| compound | space group | functional | result |
|---|---|---|---|
| Zr₃Ti₃NiSb₂ | P-62m, #189 | r2SCAN | field gradient Vzz (Zr) 5.13 ×10²¹ V/m²; field gradient's asymmetry (Zr) 0.86; quadrupole coupling size (Zr) 21.8 MHz; highest NQR line (Zr) 5.91 MHz; field gradient Vzz (Ti) -1.15 ×10²¹ V/m²; field gradient's asymmetry (Ti) 0.61 |
| BaSrAu2As2 | P-3m1 | r2SCAN+rVV10 | field gradient Vzz (Ba) -2.94 ×10²¹ V/m²; field gradient's asymmetry (Ba) 0.00; quadrupole coupling size (Ba) 16.7 MHz; highest NQR line (Ba) 8.37 MHz; field gradient Vzz (Sr) -0.27 ×10²¹ V/m²; field gradient's asymmetry (Sr) 0.00 |